Simulation summary

DFT-PBE predicts that Cs5RbBr6 (P2/m) (-2.4% uniaxial strain along [100]) has a strain energy per atom of 1.400 meV per atom and a longitudinal stress in uniaxial tension (+) or compression (−) of -0.438 GPa.

SevenNet-l3i5 (machine-learned potential) predicts that Co7Fe2Ni (P3m1) (biaxial ε_∥ = +3%, (0001) plane) has a strain energy per atom of 24.87 meV per atom and a half-trace of the in-plane stress tensor (compression negative) of 10.01 GPa.

MACE-MPA-0 (machine-learned potential) gives TiNb3Li4 (Im-3m) (-2% biaxial strain in the (111) plane) a strain energy per atom of 5.760 meV per atom and a half-trace of the in-plane stress tensor (compression negative) of -3.170 GPa.

MACE-MPA-0 (machine-learned potential) gives Hf2N5Ti2Zr (R-3m) (ε_[0001] = -1.5%, uniaxial) a strain energy per atom of 2.302 meV per atom and a longitudinal stress in uniaxial tension (+) or compression (−) of -4.471 GPa.

DFT (LDA) gives zinc-blende CdSe (F-43m) (ε_[110] = -1%, uniaxial) a strain energy per atom of 0.442 meV per atom and a longitudinal stress in uniaxial tension (+) or compression (−) of -0.444 GPa.

GFN1-xTB (tight binding) predicts that spinel Ga2O4Zn (ε_[111] = +3%, uniaxial) has a strain energy per atom of 3.948 meV per atom and a longitudinal stress in uniaxial tension (+) or compression (−) of 3.545 GPa.

rigid-ion Morse (force field) gives Mg3O4Zn (P3m1) (biaxial ε_∥ = -1.5%, (11-20) plane) a strain energy per atom of 1.783 meV per atom and a half-trace of the in-plane stress tensor (compression negative) of -1.482 GPa.

PET-MAD-S 1.6 (machine-learned potential) gives cubic CsF3Pb (ε_[001] = -0.75%, uniaxial) a strain energy per atom of 0.363 meV per atom and a longitudinal stress in uniaxial tension (+) or compression (−) of -0.698 GPa.

PET-OMAD-S (machine-learned potential) predicts that In2NPSr4 (Amm2) (ε_[100] = +1%, uniaxial) has a strain energy per atom of 0.502 meV per atom and a longitudinal stress in uniaxial tension (+) or compression (−) of 0.554 GPa.

PET-OMAD-S (machine-learned potential) predicts that α-N4Si3 (ε_[11-20] = -0.5%, uniaxial) has a strain energy per atom of 0.248 meV per atom and a longitudinal stress in uniaxial tension (+) or compression (−) of -1.560 GPa.

CHGNet 0.3.0 (machine-learned potential) gives Ag2O2Pb (C2/c) (biaxial ε_∥ = -3%, (001) plane) a strain energy per atom of 2.618 meV per atom and a half-trace of the in-plane stress tensor (compression negative) of -0.714 GPa.

rev-vdW-DF2 predicts that AlB5N6 (P-62m) (ε_[1-100] = +3%, uniaxial) has a strain energy per atom of 16.62 meV per atom and a longitudinal stress in uniaxial tension (+) or compression (−) of 18.32 GPa.